Computed values

Within DFT (PBE), Cu<sub>2</sub>HfSc (P4/mmm, no. 123) (+1% uniaxial strain along [100]) is found to have an average DOS within approximately ±0.2 eV of the Fermi level of 1.141 states/eV per atom, a strain energy per atom of 0.251 meV per atom and a σ (uniaxial, tension positive) of 0.503 GPa.
Within DFT (PBE), SnZn<sub>2</sub>Hg (F-43m, no. 216) is found to have an average DOS within approximately ±0.2 eV of the Fermi level of 0.436 states/eV per atom and an average band velocity magnitude at E<sub>F</sub> of 10.80 10⁵ m/s.
Within WC, MnRuLa<sub>2</sub>O<sub>6</sub> (Fm-3m, no. 225) is found to have an average DOS within approximately ±0.2 eV of the Fermi level of 0.287 states/eV per atom, a spin polarization near E<sub>F</sub> of -21.17 % and a max. atomic spin moment m<sub>s</sub> of 2.531 μ_B.
IrMg<sub>3</sub> (P6<sub>3</sub>/mmc, no. 194) (+1.5% biaxial strain in the (0001) plane) was studied in r2SCAN meta-GGA, where its average DOS within approximately ±0.2 eV of the Fermi level equals 0.319 states/eV per atom.
NiPtCoFe<sub>5</sub> (P4/mmm, no. 123) was studied in r2SCAN meta-GGA, where its average DOS within approximately ±0.2 eV of the Fermi level equals 0.791 states/eV per atom, its spin polarization near E<sub>F</sub> equals -63.79 % and its max. atomic spin moment m<sub>s</sub> equals 2.999 μ_B.
MnP-type NiSi (Pnma) (+1.6% biaxial strain in the (001) plane, other dimensions held) was studied in DFT (PBEsol), where its average DOS within approximately ±0.2 eV of the Fermi level equals 0.256 states/eV per atom, its strain energy per atom equals 7.784 meV per atom and its average of the two in-plane principal stresses (tension taken as positive) equals 6.551 GPa.
Within SCAN, Al<sub>3</sub>Co<sub>3</sub>TaTi (R-3m, no. 166) is found to have an average DOS within approximately ±0.2 eV of the Fermi level of 0.407 states/eV per atom.
Within r2SCAN+rVV10, LaPt3Ga2 (P6/mmm) (+2% biaxial strain in the (0001) plane) is found to have an average DOS within approximately ±0.2 eV of the Fermi level of 0.352 states/eV per atom, a strain energy per atom of 11.97 meV per atom and an average of the two in-plane principal stresses (tension taken as positive) of 5.152 GPa.
ordered HfW<sub>0.5</sub>Mo<sub>0.5</sub>N<sub>2</sub> (P4mm, no. 99) was studied in DFT (PBEsol), where its average DOS within approximately ±0.2 eV of the Fermi level equals 0.538 states/eV per atom.
ZnSrSi<sub>3</sub> (I4mm, no. 107) (on the lattice of SrAuSi3) was studied in LDA+SOC (remark: doubtful), where its average DOS within approximately ±0.2 eV of the Fermi level equals 0.335 states/eV per atom.
ordered W<sub>0.5</sub>Mo<sub>0.5</sub> (P2<sub>1</sub>/m, no. 11) was studied in PBE+rVV10L, where its average DOS within approximately ±0.2 eV of the Fermi level equals 0.535 states/eV per atom and its average band velocity magnitude at E<sub>F</sub> equals 7.171 10⁵ m/s.
Within r2SCAN meta-GGA, ZrTa2WC4 (Cmmm) (+2% biaxial strain in the (010) plane) is found to have an average DOS within approximately ±0.2 eV of the Fermi level of 0.301 states/eV per atom.